[r²SCAN] Ga2LaPt5 (space group Immm): unscreened plasma frequency = 4.15 eV, square root of the mean-square Fermi velocity = 5.26 ×10⁵ m/s, ρλ = 16.1 ×10⁻¹⁶ Ω m², plasma frequency along the direction where it is lowest = 3.11 eV, maximum Drude plasma frequency = 4.65 eV, electrical resistivity times electron mean free path (ρ·λ) for transport along the best axis = 13.2 ×10⁻¹⁶ Ω m²
[r²SCAN] Y2RuSn2 (space group C2/m): unscreened plasma frequency = 2.73 eV, square root of the mean-square Fermi velocity = 3.98 ×10⁵ m/s, ρλ = 29.3 ×10⁻¹⁶ Ω m², plasma frequency along the direction where it is lowest = 1.65 eV, maximum Drude plasma frequency = 3.90 eV, electrical resistivity times electron mean free path (ρ·λ) for transport along the best axis = 15.9 ×10⁻¹⁶ Ω m²
[r²SCAN] AlCs2O12Te3 (space group R-3m): unscreened plasma frequency = 0.80 eV, square root of the mean-square Fermi velocity = 1.03 ×10⁵ m/s, ρλ = 83.4 ×10⁻¹⁶ Ω m², plasma frequency along the direction where it is lowest = 0.63 eV, maximum Drude plasma frequency = 1.07 eV, electrical resistivity times electron mean free path (ρ·λ) for transport along the best axis = 49.4 ×10⁻¹⁶ Ω m²
[r²SCAN] B4CoFe3 (space group Pm): unscreened plasma frequency = 1.96 eV, square root of the mean-square Fermi velocity = 1.72 ×10⁵ m/s, ρλ = 24.6 ×10⁻¹⁶ Ω m², plasma frequency along the direction where it is lowest = 1.18 eV, maximum Drude plasma frequency = 2.43 eV, electrical resistivity times electron mean free path (ρ·λ) for transport along the best axis = 17.5 ×10⁻¹⁶ Ω m²
[r²SCAN] C15 Ir2Sc: unscreened plasma frequency = 2.79 eV, square root of the mean-square Fermi velocity = 2.72 ×10⁵ m/s, ρλ = 20.0 ×10⁻¹⁶ Ω m²
[r²SCAN] F11Nb2Ra (space group Ibam): unscreened plasma frequency = 0.37 eV, square root of the mean-square Fermi velocity = 1.18 ×10⁵ m/s, ρλ = 437 ×10⁻¹⁶ Ω m², plasma frequency along the direction where it is lowest = 0.05 eV, maximum Drude plasma frequency = 0.59 eV, electrical resistivity times electron mean free path (ρ·λ) for transport along the best axis = 186 ×10⁻¹⁶ Ω m²
[r²SCAN] Ca2GaRh5Si2 (space group P4/mbm): unscreened plasma frequency = 2.86 eV, square root of the mean-square Fermi velocity = 4.47 ×10⁵ m/s, ρλ = 28.7 ×10⁻¹⁶ Ω m², plasma frequency along the direction where it is lowest = 2.44 eV, maximum Drude plasma frequency = 3.56 eV, electrical resistivity times electron mean free path (ρ·λ) for transport along the best axis = 17.4 ×10⁻¹⁶ Ω m²
[r²SCAN] Fe4HfTa (space group F-43m): unscreened plasma frequency = 3.55 eV, square root of the mean-square Fermi velocity = 3.41 ×10⁵ m/s, ρλ = 13.9 ×10⁻¹⁶ Ω m², spin polarization of the current = -16 %
[r²SCAN] AcCrOSe2 (space group C2/m): unscreened plasma frequency = 0.80 eV, square root of the mean-square Fermi velocity = 2.27 ×10⁵ m/s, ρλ = 213 ×10⁻¹⁶ Ω m², plasma frequency along the direction where it is lowest = 0.59 eV, maximum Drude plasma frequency = 0.91 eV, electrical resistivity times electron mean free path (ρ·λ) for transport along the best axis = 184 ×10⁻¹⁶ Ω m²
[r²SCAN] IrYZn (space group P-62m): unscreened plasma frequency = 3.63 eV, square root of the mean-square Fermi velocity = 4.55 ×10⁵ m/s, ρλ = 19.2 ×10⁻¹⁶ Ω m², plasma frequency along the direction where it is lowest = 3.60 eV, maximum Drude plasma frequency = 3.69 eV, electrical resistivity times electron mean free path (ρ·λ) for transport along the best axis = 17.0 ×10⁻¹⁶ Ω m²
[r²SCAN] MgRhSn2 (space group Cmcm): unscreened plasma frequency = 4.38 eV, square root of the mean-square Fermi velocity = 6.83 ×10⁵ m/s, ρλ = 18.8 ×10⁻¹⁶ Ω m², plasma frequency along the direction where it is lowest = 3.65 eV, maximum Drude plasma frequency = 5.05 eV, electrical resistivity times electron mean free path (ρ·λ) for transport along the best axis = 14.2 ×10⁻¹⁶ Ω m²
[r²SCAN] Mg8PtSi2 (space group C2/m): unscreened plasma frequency = 3.37 eV, square root of the mean-square Fermi velocity = 6.33 ×10⁵ m/s, ρλ = 28.9 ×10⁻¹⁶ Ω m², plasma frequency along the direction where it is lowest = 2.96 eV, maximum Drude plasma frequency = 3.88 eV, electrical resistivity times electron mean free path (ρ·λ) for transport along the best axis = 22.8 ×10⁻¹⁶ Ω m²
[r2SCAN+rVV10] Br5Ca4Ge (space group C2/m): unscreened plasma frequency = 1.58 eV, square root of the mean-square Fermi velocity = 3.09 ×10⁵ m/s, ρλ = 99.0 ×10⁻¹⁶ Ω m², plasma frequency along the direction where it is lowest = 0.13 eV, maximum Drude plasma frequency = 2.70 eV, electrical resistivity times electron mean free path (ρ·λ) for transport along the best axis = 38.0 ×10⁻¹⁶ Ω m²
[r²SCAN] Al5FeZr (space group P4/mmm): unscreened plasma frequency = 3.51 eV, square root of the mean-square Fermi velocity = 4.25 ×10⁵ m/s, ρλ = 18.4 ×10⁻¹⁶ Ω m², plasma frequency along the direction where it is lowest = 3.19 eV, maximum Drude plasma frequency = 3.66 eV, electrical resistivity times electron mean free path (ρ·λ) for transport along the best axis = 17.0 ×10⁻¹⁶ Ω m²
[r²SCAN] Au2K8OSe (space group Cmmm): unscreened plasma frequency = 1.33 eV, square root of the mean-square Fermi velocity = 3.07 ×10⁵ m/s, ρλ = 95.5 ×10⁻¹⁶ Ω m², plasma frequency along the direction where it is lowest = 0.99 eV, maximum Drude plasma frequency = 1.66 eV, electrical resistivity times electron mean free path (ρ·λ) for transport along the best axis = 55.9 ×10⁻¹⁶ Ω m²
[r²SCAN] GaNi2Zr2 (space group P4/mbm): unscreened plasma frequency = 3.61 eV, square root of the mean-square Fermi velocity = 3.76 ×10⁵ m/s, ρλ = 15.3 ×10⁻¹⁶ Ω m², plasma frequency along the direction where it is lowest = 2.50 eV, maximum Drude plasma frequency = 5.15 eV, electrical resistivity times electron mean free path (ρ·λ) for transport along the best axis = 8.20 ×10⁻¹⁶ Ω m²
[r²SCAN] Mg2ScZr (space group P4mm): unscreened plasma frequency = 3.32 eV, square root of the mean-square Fermi velocity = 5.07 ×10⁵ m/s, ρλ = 24.4 ×10⁻¹⁶ Ω m², plasma frequency along the direction where it is lowest = 1.95 eV, maximum Drude plasma frequency = 3.82 eV, electrical resistivity times electron mean free path (ρ·λ) for transport along the best axis = 18.6 ×10⁻¹⁶ Ω m²
[r²SCAN] CuAu3 (space group I4/mmm): unscreened plasma frequency = 7.87 eV, square root of the mean-square Fermi velocity = 11.9 ×10⁵ m/s, ρλ = 9.98 ×10⁻¹⁶ Ω m², plasma frequency along the direction where it is lowest = 7.53 eV, maximum Drude plasma frequency = 8.50 eV, electrical resistivity times electron mean free path (ρ·λ) for transport along the best axis = 8.63 ×10⁻¹⁶ Ω m²
[r²SCAN] Ba2GaMg3 (space group R-3m): unscreened plasma frequency = 3.34 eV, square root of the mean-square Fermi velocity = 4.04 ×10⁵ m/s, ρλ = 19.3 ×10⁻¹⁶ Ω m², plasma frequency along the direction where it is lowest = 3.19 eV, maximum Drude plasma frequency = 3.63 eV, electrical resistivity times electron mean free path (ρ·λ) for transport along the best axis = 16.4 ×10⁻¹⁶ Ω m²
[r2SCAN+rVV10] La6SbAs2Te3 (space group C2/m): unscreened plasma frequency = 2.90 eV, square root of the mean-square Fermi velocity = 4.91 ×10⁵ m/s, ρλ = 30.5 ×10⁻¹⁶ Ω m², plasma frequency along the direction where it is lowest = 2.60 eV, maximum Drude plasma frequency = 3.06 eV, electrical resistivity times electron mean free path (ρ·λ) for transport along the best axis = 27.9 ×10⁻¹⁶ Ω m²
[r²SCAN] CrNb2Se4 (space group C2/m): unscreened plasma frequency = 1.23 eV, square root of the mean-square Fermi velocity = 1.97 ×10⁵ m/s, ρλ = 71.2 ×10⁻¹⁶ Ω m², plasma frequency along the direction where it is lowest = 0.86 eV, maximum Drude plasma frequency = 1.39 eV, electrical resistivity times electron mean free path (ρ·λ) for transport along the best axis = 57.3 ×10⁻¹⁶ Ω m²
[r²SCAN] AgIn2Mg4 (space group Cmmm): unscreened plasma frequency = 6.38 eV, square root of the mean-square Fermi velocity = 10.7 ×10⁵ m/s, ρλ = 13.4 ×10⁻¹⁶ Ω m², plasma frequency along the direction where it is lowest = 5.62 eV, maximum Drude plasma frequency = 7.62 eV, electrical resistivity times electron mean free path (ρ·λ) for transport along the best axis = 9.79 ×10⁻¹⁶ Ω m²
[r²SCAN] CaCoNi (space group Imma): unscreened plasma frequency = 3.75 eV, square root of the mean-square Fermi velocity = 3.79 ×10⁵ m/s, ρλ = 14.9 ×10⁻¹⁶ Ω m², plasma frequency along the direction where it is lowest = 3.51 eV, maximum Drude plasma frequency = 3.98 eV, electrical resistivity times electron mean free path (ρ·λ) for transport along the best axis = 11.5 ×10⁻¹⁶ Ω m²
[r²SCAN] BaMg5Si3 (space group Cmcm): unscreened plasma frequency = 0.38 eV, square root of the mean-square Fermi velocity = 2.36 ×10⁵ m/s, ρλ = 853 ×10⁻¹⁶ Ω m², plasma frequency along the direction where it is lowest = 0.29 eV, maximum Drude plasma frequency = 0.49 eV, electrical resistivity times electron mean free path (ρ·λ) for transport along the best axis = 585 ×10⁻¹⁶ Ω m²
[r²SCAN] AuCuZn4 (space group C2/m): unscreened plasma frequency = 8.09 eV, square root of the mean-square Fermi velocity = 11.5 ×10⁵ m/s, ρλ = 9.05 ×10⁻¹⁶ Ω m², plasma frequency along the direction where it is lowest = 7.65 eV, maximum Drude plasma frequency = 8.45 eV, electrical resistivity times electron mean free path (ρ·λ) for transport along the best axis = 8.54 ×10⁻¹⁶ Ω m²
[r²SCAN] Ge3Mg5 (space group I4/mcm): unscreened plasma frequency = 3.36 eV, square root of the mean-square Fermi velocity = 5.35 ×10⁵ m/s, ρλ = 24.9 ×10⁻¹⁶ Ω m², plasma frequency along the direction where it is lowest = 2.57 eV, maximum Drude plasma frequency = 3.70 eV, electrical resistivity times electron mean free path (ρ·λ) for transport along the best axis = 21.0 ×10⁻¹⁶ Ω m²
[r²SCAN] AlNi9V2 (space group P4/mmm): unscreened plasma frequency = 2.13 eV, square root of the mean-square Fermi velocity = 1.57 ×10⁵ m/s, ρλ = 20.2 ×10⁻¹⁶ Ω m², plasma frequency along the direction where it is lowest = 1.50 eV, maximum Drude plasma frequency = 2.38 eV, electrical resistivity times electron mean free path (ρ·λ) for transport along the best axis = 15.7 ×10⁻¹⁶ Ω m²
[r²SCAN] CeOs2 (space group Fd-3m): unscreened plasma frequency = 2.20 eV, square root of the mean-square Fermi velocity = 1.93 ×10⁵ m/s, ρλ = 22.5 ×10⁻¹⁶ Ω m²
[r²SCAN] ThInH (space group Cmcm): unscreened plasma frequency = 2.74 eV, square root of the mean-square Fermi velocity = 4.32 ×10⁵ m/s, ρλ = 30.5 ×10⁻¹⁶ Ω m², plasma frequency along the direction where it is lowest = 2.31 eV, maximum Drude plasma frequency = 3.31 eV, electrical resistivity times electron mean free path (ρ·λ) for transport along the best axis = 22.7 ×10⁻¹⁶ Ω m²
[r²SCAN] B2Ru2Sr (space group I4/mmm): unscreened plasma frequency = 2.50 eV, square root of the mean-square Fermi velocity = 3.07 ×10⁵ m/s, ρλ = 26.6 ×10⁻¹⁶ Ω m², plasma frequency along the direction where it is lowest = 1.05 eV, maximum Drude plasma frequency = 2.97 eV, electrical resistivity times electron mean free path (ρ·λ) for transport along the best axis = 19.5 ×10⁻¹⁶ Ω m²
[r²SCAN] TiNiSb (space group F-43m): unscreened plasma frequency = 2.30 eV, square root of the mean-square Fermi velocity = 2.19 ×10⁵ m/s, ρλ = 21.8 ×10⁻¹⁶ Ω m²
[r²SCAN] Ca2La3Mg3 (space group Immm): unscreened plasma frequency = 2.07 eV, square root of the mean-square Fermi velocity = 2.36 ×10⁵ m/s, ρλ = 29.9 ×10⁻¹⁶ Ω m², plasma frequency along the direction where it is lowest = 1.37 eV, maximum Drude plasma frequency = 2.51 eV, electrical resistivity times electron mean free path (ρ·λ) for transport along the best axis = 20.9 ×10⁻¹⁶ Ω m²